substrate-free ZrO2 film 5 cation layers thick, cut parallel to the (211) plane of the antipolar Pbca crystal, reference cell for hkl: 10.1 × 5.3 × 5.1 Å, adsorbate loading per face: 4 H2O per 91 Å² by r2SCAN+rVV10 (remark: not checked against measurements; sensitive to the arrangement of H; the k-mesh can miss a band edge) → ionisation energy (mean of both faces) 6.41 eV, electron affinity (mean of both faces) 1.99 eV, theoretical band gap (counting any surface states) 4.42 eV
freestanding HfO2 membrane with (111) faces and 3 cation layers, derived from the polar oIII polymorph (Pca2_1), c-axis polarization, per 45 Å² cell: 1 extra F⁻ on the positive side, 1 F in place of O on the negative side by r2SCAN+rVV10 (remark: the same calculation in HSE06 missed its lab check; the k-mesh can miss a band edge) → ionisation energy (from the bulk band edge, polarization's positive face) 7.92 eV, ionisation energy (from the bulk band edge, polarization's negative face) 7.37 eV